DFT results

Ca2Rh5InB2 (calcium rhodium indium boride) (space group P4/mbm) by r2SCAN → electrons per atom (filled shells, B 2p) 2.4, band centre from the Fermi level (filled shells, B 2p) -4.06 eV
Sr-Co-Ni compound SrCoNi2 (space group R-3m) by r2SCAN → electrons per atom (filled shells, Co 3d) 7.7, band centre from the Fermi level (filled shells, Co 3d) -2.73 eV, electrons per atom (filled shells, Ni 3d) 8.9, band centre from the Fermi level (filled shells, Ni 3d) -1.96 eV
C9H4Cl6O4 (space group P2_1) by r2SCAN+rVV10 → electrons per atom (filled shells, C 2p) 2.3, band centre from the valence band top (filled shells, C 2p) -5.77 eV, electrons per atom (filled shells, H 1s) 0.5, band centre from the valence band top (filled shells, H 1s) -6.77 eV, electrons per atom (filled shells, O 2p) 4.6, band centre from the valence band top (filled shells, O 2p) -4.57 eV
Pd2Zn13 (space group C2/m) by r2SCAN → electrons per atom (filled shells, Pd 4d) 9.6, band centre from the Fermi level (filled shells, Pd 4d) -3.45 eV, electrons per atom (filled shells, Zn 3d) 10, band centre from the Fermi level (filled shells, Zn 3d) -7.95 eV
Sr4Al5Ge6 (strontium aluminum germanide) (space group Cmc2_1) by r2SCAN → electrons per atom (filled shells, Al 3p) 2.0, band centre from the Fermi level (filled shells, Al 3p) -4.44 eV, electrons per atom (filled shells, Ge 4s) 1.4, band centre from the Fermi level (filled shells, Ge 4s) -8.61 eV, electrons per atom (filled shells, Ge 4p) 3.4, band centre from the Fermi level (filled shells, Ge 4p) -2.74 eV
CsKAuF6 (cesium potassium gold fluoride) (space group Cm) by r2SCAN → electrons per atom (filled shells, Cs 5p) 5.9, band centre from the valence band top (filled shells, Cs 5p) -5.42 eV, electrons per atom (filled shells, K 3p) 6.0, band centre from the valence band top (filled shells, K 3p) -11.52 eV, electrons per atom (filled shells, Au 5d) 8.3, band centre from the valence band top (filled shells, Au 5d) -4.83 eV
dolomite-type CaSn(BO3)2 by r2SCAN → electrons per atom (filled shells, Sn 5s) 0.6, band centre from the valence band top (filled shells, Sn 5s) -7.08 eV, electrons per atom (filled shells, Sn 5p) 0.9, band centre from the valence band top (filled shells, Sn 5p) -4.60 eV, electrons per atom (filled shells, B 2p) 1.0, band centre from the valence band top (filled shells, B 2p) -4.17 eV
La4FeRu3As4O4 (space group P-42m) by r2SCAN → electrons per atom (filled shells, Ru 4d) 7.4, band centre from the Fermi level (filled shells, Ru 4d) -2.61 eV, electrons per atom (filled shells, As 4s) 1.6, band centre from the Fermi level (filled shells, As 4s) -11.77 eV, electrons per atom (filled shells, As 4p) 3.5, band centre from the Fermi level (filled shells, As 4p) -3.96 eV